{"compound": "Y2AsTe", "space_group": "No. 12", "method": "DFT-HSE06", "density of states within about 0.4 eV of the Fermi energy [states/eV per atom]": 0.320}